First-principles data

According to MN12-L, ordered Cd0.5Hg0.5Se (No. 123) has a density of states within about 0.2 eV of the Fermi level of 0.306 states/eV per atom and a mean Fermi velocity of 5.768 10⁵ m/s.
According to PBEsol, TiPd3 (No. 59) has a density of states within about 0.2 eV of the Fermi level of 0.472 states/eV per atom.
At the LAK level, Zr2Al3 (No. 43) (-3% biaxial strain parallel to (001)) shows a density of states within about 0.2 eV of the Fermi level of 0.487 states/eV per atom, an energy relative to the unstrained cell of 27.99 meV/atom and a mean in-plane stress, positive in tension of -8.196 GPa.
At the r2SCAN level, Sr2NiI (P21/m) shows a density of states within about 0.2 eV of the Fermi level of 0.538 states/eV per atom.
According to r²SCAN+D4, SbTeSe3 (No. 11) (at p = 4.5 GPa) has a density of states within about 0.2 eV of the Fermi level of 0.148 states/eV per atom.
According to LDA, PdNiCuIn (No. 47) has a density of states within about 0.2 eV of the Fermi level of 0.294 states/eV per atom, a mean Fermi velocity of 5.087 10⁵ m/s, a shear modulus (Hill average) of 70.09 GPa, a Young's modulus (Hill average) of 186.3 GPa, a Poisson's ratio (Hill average) of 0.329 and a longitudinal speed of sound in a polycrystal of 5.090 km/s.
According to HSE06, HfPdSb (No. 189) (+0.5% biaxial strain parallel to (0001)) has a density of states within about 0.2 eV of the Fermi level of 0.639 states/eV per atom.
According to PBEsol, CrFeIr2 (No. 47) (+1% biaxial strain parallel to (001)) (remark: doubtful) has a density of states within about 0.2 eV of the Fermi level of 1.014 states/eV per atom, a mean Fermi velocity of 3.337 10⁵ m/s, a spin polarisation near the Fermi level of -2.47 %, a largest spin moment on one atom of 2.362 μB, a magnetocrystalline anisotropy (positive for an easy axis) of -0.312 meV/atom and a magnetocrystalline anisotropy per volume (positive for an easy axis) of -3.875 MJ/m³.
At the LDA level, RuCo2NiIrAl5 (No. 38) shows a density of states within about 0.2 eV of the Fermi level of 0.402 states/eV per atom and a largest spin moment on one atom of 0.000 μB.
At the LDA level, CoPd7Si2 (No. 139) (remark: doubtful) shows a density of states within about 0.2 eV of the Fermi level of 0.844 states/eV per atom and a spin polarisation near the Fermi level of -65.95 %.
At the TASK level, MnNbZn4 (No. 216) shows a density of states within about 0.2 eV of the Fermi level of 0.245 states/eV per atom, a spin polarisation near the Fermi level of 37.95 % and a largest spin moment on one atom of 3.941 μB.
At the HSE06 level, CaInSn (P63/mmc) (at 1.5 GPa) shows a density of states within about 0.2 eV of the Fermi level of 0.255 states/eV per atom.
According to LDA, Mg3YLu2Co2Au (No. 38) (same cell size and shape as Mg3YLu2Ir2Au) has a density of states within about 0.2 eV of the Fermi level of 0.792 states/eV per atom.
At the HSE06 level, CaPdP (P63/mmc) shows a density of states within about 0.2 eV of the Fermi level of 0.400 states/eV per atom.
At the PBEsol level, Sc4GeTe3 (No. 221) (remark: doubtful) shows a density of states within about 0.2 eV of the Fermi level of 0.443 states/eV per atom.
At the TM level, a two-dimensional crystal of AmOBr (in-plane ε_xx = ε_yy = +2.25%) (remark: doubtful) shows a density of states within about 0.2 eV of the Fermi level of 1.372 states/eV per atom and a spin polarisation near the Fermi level of 100 %.
At the PBEsol level, ScPdCu3Ni (No. 160) (+1.5% biaxial strain parallel to (0001)) shows a density of states within about 0.2 eV of the Fermi level of 0.467 states/eV per atom, an energy relative to the unstrained cell of 4.772 meV/atom and a mean in-plane stress, positive in tension of 3.857 GPa.
At the LDA level, SrCo2B2 (No. 70) shows a density of states within about 0.2 eV of the Fermi level of 0.283 states/eV per atom.
At the r2SCAN level, Lu3NiGa2Mg3 (No. 189) (remark: doubtful) shows a density of states within about 0.2 eV of the Fermi level of 0.522 states/eV per atom.
At the optB88-vdW level, γ-Nb4N3 (No. 139) shows a density of states within about 0.2 eV of the Fermi level of 0.405 states/eV per atom.
According to r2SCAN, CdMoF6 (No. 148) (same cell size and shape as MgMoF6) (remark: doubtful: the run may have ended in a false, metastable or unconverged electronic or spin state) has a density of states within about 0.2 eV of the Fermi level of 0.746 states/eV per atom and a spin polarisation near the Fermi level of 100 %.
At the N12 level, Ta2PdS6 (No. 12) shows a density of states within about 0.2 eV of the Fermi level of 0.121 states/eV per atom.
At the TASK level, LaCuO3 (Pm-3m) shows a density of states within about 0.2 eV of the Fermi level of 0.211 states/eV per atom.
At the HSE06 level, CdZn4Se5 (I4/mmm) shows a density of states within about 0.2 eV of the Fermi level of 0.162 states/eV per atom.
At the MS-PBEl level, CrS (No. 194) (remark: not the ground state) shows a density of states within about 0.2 eV of the Fermi level of 0.456 states/eV per atom, a spin polarisation near the Fermi level of 62.39 % and a largest spin moment on one atom of 3.774 μB. As measured, CrS (C2/c) has an ordered moment of 3.4 μB (for Cr, 77 K).
According to LDA, CaFeN3 (No. 63) has a density of states within about 0.2 eV of the Fermi level of 0.601 states/eV per atom.
According to LDA, Nb4InAlC2 (P-6m2) has a density of states within about 0.2 eV of the Fermi level of 0.425 states/eV per atom.
At the r2SCAN level, LaGaPBi (No. 20) (remark: doubtful) shows a density of states within about 0.2 eV of the Fermi level of 0.032 states/eV per atom.
At the PBEsol level, SrScAg2Ga2 (No. 164) ([0001] axis strained uniaxially by +2.25%) shows a density of states within about 0.2 eV of the Fermi level of 0.535 states/eV per atom, an energy relative to the unstrained cell of 2.847 meV/atom and a uniaxial stress, positive in tension of 1.857 GPa.
According to r2SCAN, Hf3Ni4Zn2 (No. 12) has a density of states within about 0.2 eV of the Fermi level of 0.640 states/eV per atom.
At the MS-PBEl level, ZrNi2Si (P63/mmc) (remark: doubtful: the differences between the cells may be largely numerical noise or rounding) shows a density of states within about 0.2 eV of the Fermi level of 0.690 states/eV per atom.
At the r2SCAN level, Au4AgSb (No. 65) shows a density of states within about 0.2 eV of the Fermi level of 0.301 states/eV per atom.